DFT results

substitutional Co on Al sites at the Σ3 (112)[1-10] STGB in CsCl-structured NiAl, solute coverage of 1.24 nm⁻² by r2SCAN + Landauer transport (remark: this method missed its lab check on pure metals' clean boundaries; the functionals differ widely on the added resistance; what a magnetic solute adds depends strongly on the functional; may not be converged) => RA of the spin-up channel alone 0.628 fΩ m², spin-resolved specific resistance (spin down) 0.800 fΩ m²
Σ19 (116)[1-10] symmetric tilt grain boundary in CsCl-type RuAl by r2SCAN + Landauer transport (remark: this method missed its lab check on pure metals' clean boundaries; its magnetic state is unsure; may not be converged) => RA of the spin-up channel alone 1.40 fΩ m², spin-resolved specific resistance (spin down) 1.40 fΩ m²
Co at the [1-10]-tilt Σ11 (113) symmetric grain boundary in fcc Cu, replacing Cu, 3.14 solute atoms per nm² by PBEsol + Landauer transport (remark: the same calculation in r2SCAN missed its lab check on pure metals' clean boundaries; the solute hardly binds there; the solute's site lies off the boundary plane; the functionals differ widely on the added resistance; what a magnetic solute adds depends strongly on the functional; may not be converged) => RA of the spin-up channel alone 0.199 fΩ m², spin-resolved specific resistance (spin down) 1.40 fΩ m²
Co guest atoms at the symmetric (11-23)[1-100] tilt boundary of hcp Ru, replacing Ru, 1.21 solute atoms per nm² by PBEsol + Landauer transport (remark: the same calculation in r2SCAN missed its lab check on pure metals' clean boundaries; what a magnetic solute adds depends strongly on the functional; the functionals differ on the solute's moment; may not be converged) => RA of the spin-up channel alone 1.27 fΩ m², spin-resolved specific resistance (spin down) 1.28 fΩ m²
Mn at the Σ5 (210)[001] symmetric tilt grain boundary in fcc Rh, substituting for Rh, 1.24 solute atoms per nm² by r2SCAN + Landauer transport (remark: this method missed its lab check on pure metals' clean boundaries; what a magnetic solute adds depends strongly on the functional; may not be converged) => RA of the spin-up channel alone 0.704 fΩ m², spin-resolved specific resistance (spin down) 0.737 fΩ m²
Mn at the [1-10]-tilt Σ11 (113) symmetric grain boundary in fcc Ir, replacing Ir, 1.17 solute atoms per nm² by PBEsol + Landauer transport (remark: the same calculation in r2SCAN missed its lab check on pure metals' clean boundaries; what a magnetic solute adds depends strongly on the functional; may not be converged) => RA of the spin-up channel alone 0.603 fΩ m², spin-resolved specific resistance (spin down) 0.664 fΩ m²